First-principles data

## InGaZnO4 (amorphous, quench rate = 270 K/ps), O atom (bonded to 2 Ga and 1 Zn; 3.07 Å from the defect) at interstitial H (charge +1; as a hydroxyl; nearest metals Ga at 2.4 Å, Zn at 2.5 Å, Zn at 2.6 Å, In at 2.9 Å and Zn at 2.9 Å)
DFT-r2SCAN results
remark: such values missed their lab check; a learned potential made the glass; includes a lasting rearrangement of the glass
¹⁷O quadrupole coupling constant (C_Q): 5.62 MHz
quadrupolar asymmetry: 0.63